1. Ti(N(CH3)2)2Cl2 adsorbed on Al-terminated γ-TiAl(110) precovered with 3.7 N(CH3)2 per nm², lateral cell area: 1.37 nm²: r2SCAN+rVV10//rev-vdW-DF2 (remark: the slab's lower magnetic state isn't used; a rough estimate, and no saddle) molecular penetration barrier of the covering layer, gas-phase reference 0.55 eV
2. amorphous WO3, one H2 molecule, at one cell's bottleneck, centred 3.05 Å from the nearest atom of the undisturbed glass, closest contact H to O 3.07 Å: PBE0-D3(BJ) on r2SCAN+rVV10 geometries (remark: not checked against measurements; a learned potential made the glass; its cells are open ones, with large voids; a lower path may be missing; a structure isn't fully relaxed; the top is approximate, as no saddle converged) diffusion barrier (highest point on the lowest-barrier path through the glass, relative to the lowest-energy site) 0.06 eV
3. HfZrO4 (Pc), Y on Zr's site, polar orthorhombic phase, Hf and Zr in alternate (001) planes, charge 0, spin 1/2, about C1 symmetry, nucleus: Hf with 7 O at 2.09 to 2.24 Å, 2.11 Å from the atom with the most spin: PBEsol on HSE06 geometries (remark: a lower, rearranged state exists) net spin within the atom's Voronoi cell -0.008 electrons
4. amorphous In-Ga oxide (In:Ga = 1:2), O atom (neighbours Ga at 1.84 Å (which has 4 O), Ga at 1.93 Å (5 O), Ga at 1.96 Å (3 O); 3.06 Å from the defect) at an O vacancy with one H 3.7 Å away (charge 0; as H on metal; the missing O was bonded to 3 Ga; the metals nearest to the vacant site are Ga at 1.8 Å, Ga at 1.9 Å, In at 2.7 Å, Ga at 2.9 Å and Ga at 3.8 Å): HSE06 on r2SCAN geometries (remark: a learned potential made the glass; this form is never the stable one in HSE06) local s spin magnetization inside the PAW sphere 0.008 electrons, p component of the local spin magnetization in the PAW sphere 0.042 electrons